At the HSE06 on r²SCAN+rVV10 geometries level, polar o-phase (Pca21) ZrO₂ containing uncompensated O vacancies at a site concentration of 1.56% ((111) film at -2% biaxial strain, Zr32O63 cell, uniform polarization reversal with the polar and spacer layers swapping roles) (remark: not checked against measurements) shows a switching barrier of 27.3 meV per formula unit.
At the DD-PBE0 on HSE06 geometries level, a hydrogen interstitial defect neighboring aluminum at the lanthanum position in A-type lanthanum oxide (charge 0, spin 1/2, about C1 symmetry, nucleus: Al with 4 O at 1.79 to 1.80 Å, part of the defect, 4.08 Å from the atom with the most spin) (remark: this charge is never the stable one; the cell is far too small for this state) shows a quadrupole coupling eQVzz/h of ²⁷Al of 7.08 MHz and a net spin on the atom (in its Voronoi cell) of 0.003 electrons.
According to ωB97M-V/C-PCM//B3LYP-D4, the aqueous cleavage of the Si-C bond of Si(OSiH3)2(OH)-CH3 (a cluster model of a low-k organosilicate) by F⁻ with NH4⁺ (3 further explicit waters, etchant at 1 mol/L, its parts already together, direct path with no adduct) (remark: this method missed its lab check) has a Gibbs energy of the reactant complex relative to the separated reactants (25 °C) of 20.4 kJ/mol, a Gibbs energy of the transition state relative to the separated reactants (Si-F forms, Si-C breaks and H transfer, 25 °C) of 181.5 kJ/mol and a Gibbs energy of the product complex relative to the separated reactants (25 °C) of -61.5 kJ/mol.
According to r²SCAN+rVV10, the reaction H2O(g) → O(surface) + H2(g) on O adsorbed at 18.8 per nm² on Ge(100)-(2×1) with one Cl terminating each dimer atom (1.28 nm² cell) (remark: this method missed its lab check on metals; a rebuilt layer, which a real surface needn't reach) has a mean reaction energy (from zero up to this coverage) of -0.07 eV.
According to CCSD(T)//ωB97X-D3(BJ), the gas-phase dissociative ionization e⁻ + InF3(NCMe) → InF3⁺ + MeCN + 2 e⁻ (NCMe: acetonitrile) (remark: not checked against measurements) has a thermochemical threshold energy at 0 K of 14.38 eV.
According to ωB97M-V/C-PCM//B3LYP-D4, the aqueous oxidation of the Ge-Si bond of Ge(OH)2-Si on an edge of a ten-atom cage cut from silicon and capped with H, as on a (100) face, with Si elsewhere (a cluster model of SiGe) by H2O2 (3 further explicit waters, etchant at 1 mol/L, multistep oxidation) (remark: this method missed its lab check; in ωB97M-V/SMD it lies below a neighboring minimum, so is no barrier from that side) has a Gibbs energy of the second transition state relative to the separated reactants (Ge-Si breaks and H transfer, 25 °C) of 50.4 kJ/mol.
At the r²SCAN+rVV10 level, a 5-atom Ru cluster on fluorinated α-Al2O3(0001), with 15.3 bridging F per nm² (lowest heaped or upright form) shows a shortest Ru-Ru distance within the cluster of 2.24 Å, a shortest distance to a surface F atom of 2.60 Å, a net Bader charge on the cluster of 0.07 e, a net Hirshfeld spin moment on the cluster of 0.1 μB and an adhesion energy against the free cluster frozen in this shape (positive if bound) of 0.72 eV.
At the ωB97M-V with measured sublimation enthalpies level, the reaction Cu(acac)2(g) + 2 AlH3(N(CH3)3)(g) → Cu(s) + 2 AlH2(acac)(g) + 2 N(CH3)3(g) + H2(g) (acac: acetylacetonate) (remark: this method missed its lab check) shows a reaction enthalpy at 298 K of -3.19 eV.